When a Si dopant on a Hf site next to a missing O atom in ordered Hf0.5Zr0.5O2 (#7) (C1-symmetry defect of charge 0 at a 3-fold coordinated oxygen site, polar orthorhombic structure with alternating (001) layers of hafnium and zirconium) is calculated with DFT (r2SCAN) (remark: the structure may be metastable in r2SCAN), the interatomic distance d_Si–O from the defect Si, averaged over 2 adjacent O atoms is 1.702 Å and the total spin moment m_spin is 0 μ_B.